DFT results

crystal; symmetry; functional; calculated electronic band gap [eV]; experimental value
Cs₂Au₂Sn; Fdd2; HSEsol; 0.77; -
ordered KTe₀.₅Se₁.₅; P2₁/c; G0W0 with spin-orbit coupling; 3.11; -
UOs₃B; Pm3̄m; DFT-PBEsol; 0.00; -
Cu₂As₂O₇; Fdd2; r2SCAN+U; 2.31; -
Cu2FeGaS4; P21; hybrid DFT (HSE06); 1.70; -
Ba3Ca4Gd3Lu3NiTe12; R3; hybrid DFT (HSE06); 0.43; -
Co2RhSb3; P2/m; r2SCAN+rVV10; 0.00; -
CdGa₂SnP₄; I4̄; hybrid DFT (HSE06); 1.47; -
Y₂Ru₂O₇; Fd3̄m; hybrid DFT (HSE06); 1.58; -
Cs4(OH)I3; P4mm; DFT (r2SCAN); 3.78; -
SbO2; C2; G0W0 with spin-orbit coupling; 4.61; SbO2 (phase not stated): optical gap = 2.95 eV (UV spectroscopy)
FePtInO5; P2/m; r2SCAN+U; 0.97; -
La2MgGeO6; R-3; hybrid DFT (HSE06); 6.01; -
Fe3AlO6; R3; hybrid DFT (HSE06); 3.40; -
TlAg₂AsS₄; I4̄2m; hybrid DFT (HSE06); 1.92; -
CdTh₃Pa₂Te₄; P4/mmm; hybrid DFT (HSE06); 0.00; -
IrMoO₅; P2₁/c; r2SCAN+rVV10; 0.00; -
AlPO₄; C2/m; DD-r2SCANH; 10.18; AlPO4 (phase not stated): optical gap = 8.1 eV
NaBaHgSb; P4/nmm; hybrid DFT (HSE06); 1.21; -
Ca2Ru2O7; Ima2; hybrid DFT (HSE06); 1.71; -
Zn₃CrN₄; I4̄2m; hybrid DFT (HSE06); 1.66; -
Sr₂FeAuS₄; Cmc2₁; DFT (r2SCAN); 0.99; -
Ag₄TeO₅; I4/m; hybrid DFT (HSE06); 0.87; -
Li6Tc3N6HF2; P63/mcm; hybrid DFT (HSE06); 1.08; -